First-principles data

DFT-PBEsol gives rock-salt titanium nitride(001) surface (Fm-3m) (t_film = 6.3 Å) a density of states within about 0.2 eV of the Fermi energy of 0.398 states/eV per atom. DFT-PBEsol gives InN3ScY (Imm2) a modulus of rigidity (Hill average) of 105.6 GPa, a Young's modulus (Voigt–Reuss–Hill average) of 265.5 GPa, a VRH Poisson's ratio of 0.257, an aggregate compressional wave velocity VP of 7.143 km/s and an aggregate shear-wave velocity VS of 4.086 km/s. PBEsol+D3 predicts that Hg2STe2Zn (Cm) has a modulus of rigidity (Hill average) of 17.34 GPa, a Young's modulus (Voigt–Reuss–Hill average) of 47.80 GPa, a maximum phonon frequency at Γ (simulation cell) of 338.5 cm-1, a VRH Poisson's ratio of 0.379, an aggregate compressional wave velocity VP of 3.423 km/s and an aggregate shear-wave velocity VS of 1.513 km/s. MACE-MPA-0 (machine-learned potential) gives HfSnGeSiO8 (C2) a cell volume per atom of 19.3 Å³/atom. PBE+D3(BJ) gives GeN4Si2 (P2_1/m) (remark: doubtful: it includes the strain energy of another functional's geometry) a mixing enthalpy with respect to P63/m Si3N4 and P63/m Ge3N4 of 8.715 meV/atom. DFT-HSE06 predicts that neutral Te_Se in a sheet of Bi2SeTe2 (-1% in-plane biaxial strain, 35-atom supercell) has an electron affinity χ of 4.19 eV. SevenNet-0 (machine-learned potential) predicts that neutral Nb_Al (next to 8 Al, 2 Nb and 2 W) in Al6NbW (P4/mmm) (relative to the pure elements, supercell of 32 atoms) has a defect formation enthalpy ΔHf of 0.34 eV. DFT (LDA) predicts that CrTaSe4 (Pmn21) has a density of states within about 0.4 eV of the Fermi energy of 0.438 states/eV per atom, a spin polarization around the Fermi energy of 15.11 % and a highest spin magnetic moment among all atomic sites of 2.370 Bohr magnetons. DFT-PBE predicts that Ge4MnNb(100) surface (C2/m) (t_film = 16.8 Å) has a ⟨dNN⟩ of 2.645 Å, a separation of the film's two opposite outermost atomic planes of 15.28 Å and a shortest interatomic distance of 2.551 Å. DFT-PBEsol predicts that Cu substituting for Fe (next to 8 Co and 4 Pt) in Fe2Co3Pt3 (P-4m2) (12.5% Cu) has a length of lattice vector a of 3.698 Å, a c-axis lattice parameter of 7.344 Å, an avg. dopant–NN distance (12 neighbors) of 2.584 Å and a volumetric strain based on volume per atom of -0.076 %. PET-MAD-S 1.6+D3(BJ) (machine-learned potential) predicts that Al4GaInN6 (P1) has a modulus of rigidity (Hill average) of 112.1 GPa, a Young's modulus (Voigt–Reuss–Hill average) of 281.9 GPa, a maximum phonon frequency at Γ (simulation cell) of 764.3 cm-1, a mixing enthalpy with respect to R3 InGa5N6 and R3 InAl5N6 of -2.942 meV/atom, a VRH Poisson's ratio of 0.258 and a Vickers hardness predicted by an empirical model of 16.92 GPa. DFT-PBEsol predicts that the (11-20) surface of In4GaSb5 (R3m) (9.1 Å film) has a surface formation energy of 0.43 J m-2.